transition-state theory on r2SCAN+rVV10 predicts that the reaction B(CH3)3(g) → B(CH3)2* + CH3* (dissociative adsorption) at two neighbouring rebonded atoms at a step's foot (bare Si and bare Si) on 2×1-reconstructed Si(001) with rebonded SB steps, otherwise H-terminated (4.73 nm² cell) (remark: this method missed its lab check on barriers) has a log10 of the rate constant of crossing the barrier in s⁻¹ (from the adsorbed state, 800 °C) of 11.6 and a log10 of the rate constant of crossing the barrier in s⁻¹ (from the adsorbed state, 1000 °C) of 11.8.

r2SCAN with a full core hole gives an O atom (neighbours Zn at 2.01 Å (which has 4 O), Ga at 2.06 Å (5 O), Zn at 2.16 Å (5 O), In at 2.21 Å (6 O)) in a-InGaZnO (In:Ga:Zn = 1:3:6) (defect-free, quenched sample 4, 1 eV broadening, energy scale calibrated to ZnO's measured peak) (remark: such values missed their lab check; a learned potential made the glass) an onset of the O K-edge absorption (where the cross-section reaches 0.25 Mb) of 532.11 eV, a centroid of the O K-edge absorption (over 528 to 548 eV) of 538.23 eV, a peak energy of the O K-edge absorption (1st of 3 peaks) of 533.9 eV, a peak energy of the O K-edge absorption (2nd of 3 peaks) of 536.7 eV and a peak energy of the O K-edge absorption (3rd of 3 peaks) of 540.0 eV.

vdW-DF2 gives TaBr$_5$ on the bare copper (111) surface (coverage 1.14 per nm², intact) (remark: the same calculation in r2SCAN+rVV10 missed its lab check) an adsorption energy (negative if bound) of -0.64 eV.

r2SCAN-D4//ωB97X-D3(BJ) predicts that the gas-phase ion-pair formation e⁻ + RhCp(PMe3) → Rh(PMe3)⁺ + Cp⁻ + e⁻ (remark: not checked against measurements; a ground state's spin is unsure) has a thermochemical threshold energy at 0 K of 7.45 eV.

HISS predicts that interstitial H near the interface of SiO2 on the polar faces of GaN (3.9 Å into the amorphous SiO2 from interface 2, the N face, (000-1), of GaN against SiO2, bonded to 1 O at charge +1, bonded to 1 Ga at charge -1, Fermi level at the VBM of GaN, against H2 molecules) (remark: one site in one model; not checked against measurements) has a formation energy (charge +1) of -3.33 eV.

optB88-vdW//rev-vdW-DF2 predicts that the reaction Mo((CH3)3CN)2(N(CH3)2)2* → Mo((CH3)3CN)2(CH3NCH2)(N(CH3)2)* + H* on Mo(110) precovered with 9.1 NH per nm² (1.75 nm² cell) (remark: the same calculation in rev-vdW-DF2 missed its lab check on clean surfaces' barriers; the layer rearranges into a higher form than its reference, and a lower one may exist) has an energy of the transition state relative to the gas-phase reactant of -0.24 eV.

ωB97M-V//ωB97X-D3(BJ) gives the gas-phase fragmentation of the Ir(N$_2$)⁻ anion to Ir⁻ + N$_2$ (remark: not checked against measurements; unsure, as CCSD(T) disagrees; includes a large, rough spin-orbit shift; a ground state's spin is unsure) a dissociation energy at 0 K of 0.17 eV.

r2SCAN-D4//PBE0-D3(BJ) gives the gas-phase reaction Al(CH3)2Br → Al(CH3)Br + CH3 (remark: not checked against measurements) a reaction enthalpy at 298 K of 317.3 kJ/mol.